compound  symmetry  case  theory  remark  result
interface-adjacent O vacancy for o-Hf0.5Zr0.5O2(100) on a-SiO2  -  3.0 Å into the orthorhombic Hf0.5Zr0.5O2 from interface 2, at a site bonded to 2 Hf + 1 Zr, Fermi level at the VBM of orthorhombic Hf0.5Zr0.5O2, against O2 molecules  HSE06  one site in one model; not checked against measurements  formation energy (charge +2) -2.64 eV; formation energy (charge +1) 1.58 eV
3C-SiC  F-43m  Ta on Si's site  HSE06  -  distance from the Ta atom to its nearest neighbour, C (charge +1) 2.01 Å; displacement of the Ta atom from the lattice site (charge +1) 0.01 Å
gaseous ReMe4⁺  -  triplet, cation of: tetramethylrhenium  ωB97X-D3(BJ)  -  zero-point energy 3.857 eV
reaction Al(Me-amd)(CH3)2* → Al(Me-amd)(CH3)* + CH3* on Rh(111)  -  Me-amd: N,N'-dimethylacetamidinate  harmonic transition-state theory on rev-vdW-DF2  this method missed its lab check on barriers  log10 of the forward rate constant in s⁻¹ (200 °C) 10.5; log10 of the forward rate constant in s⁻¹ (300 °C) 10.9; log10 of the forward rate constant in s⁻¹ (400 °C) 11.2; log10 of the backward rate constant in s⁻¹ (300 °C, per site at unit coverages) 6.5; log10 of the reaction probability per collision from the gas (300 °C) 0.0
amorphous InGaZnO4  -  Zn atom (bonded to 4 O; 3.64 Å from the defect) at interstitial H (charge -1; as a hydroxyl; nearest metals In at 2.5 Å, Ga at 2.6 Å, Ga at 2.7 Å, In at 2.8 Å and Ga at 2.9 Å)  r2SCAN  such values missed their lab check; a learned potential made the glass; metals trap two of the electrons, and in HSE06 such forms are almost never as stable as charge +1  quadrupole coupling C_Q of ⁶⁷Zn -22.2 MHz; field-gradient asymmetry η 0.89
protonolysis reaction Zn(C2H5)2(g) + HCl(g) → Zn(C2H5)Cl(g) + C2H6(g)  -  -  CCSD(T)//ωB97X-D3(BJ)  -  reaction enthalpy at 298 K -165.8 kJ/mol
gas-phase dissociative ionization e⁻ + ZnMe(NCO) → ZnMe + NCO⁺ + 2 e⁻  -  -  ωB97M-V//ωB97X-D3(BJ)  not checked against measurements  thermochemical threshold energy at 0 K 16.27 eV
surface-hydroxylated m-HfO2(-111) (2.3 OH_t and 2.3 OH_br per nm²)  -  surface Hf atom (bonded to 6 O, and to I of the adsorbate; 1.8 Å below the adsorbate-free surface's top heavy atom) beside the adsorbed product of the step O-H* + O-HfI3* → (O)2HfI2* + HI (earlier: HfI4 binds at O-H and loses I as HI), adsorbed at a surface density of 0.76 × 10¹⁴ per cm²  r²SCAN ΔSCF on r²SCAN+rVV10 geometries  its lab check passed, but had no case like this; its calibration, in a metal, may not carry over; the product may have lower forms; less sure for a transition metal in a compound  core-level Hf 4f7/2 binding energy (from the vacuum level of the adsorbate-free surface, calibrated to one measured line) 21.37 eV
the gas-phase dissociative ionization e⁻ + InFBr2 → InFBr + Br⁺ + 2 e⁻  -  -  CCSD(T)//ωB97X-D3(BJ)  not checked against measurements  thermochemical threshold energy at 0 K 14.82 eV
SiMe3(NHSiMe3) adsorbed on bare Ge(100), with buckled dimers (p(2×2))  -  molecular adsorption, coverage 0.78 nm⁻²  r²SCAN+rVV10  -  shortest bond from adsorbate N to surface Ge 2.22 Å; largest change in Si-N bond length on adsorption 0.098 Å; largest change in Si-C bond length on adsorption -0.026 Å; largest change in N-H bond length on adsorption 0.017 Å
normal spinel magnesium aluminium oxide  -  point defect N_i  r2SCAN  the spin is unsure; a lower state may be missing  unpaired electrons (charge +3) 0.0; unpaired electrons (charge +1) 2; unpaired electrons (charge 0) 1; unpaired electrons (charge -1) 0.0; unpaired electrons (charge -3) 0.0; local moment on the N atom (charge +1, in its PAW sphere) 0.82 μB
orthorhombic Rh2Si  Pnma  point defect V_Rh, Rh (4c), 1NN: Si, 2.47 Å  r²SCAN + dilute-defect thermodynamics  not checked against measurements  effective formation energy at low temperature (stoichiometric crystal) 1.42 eV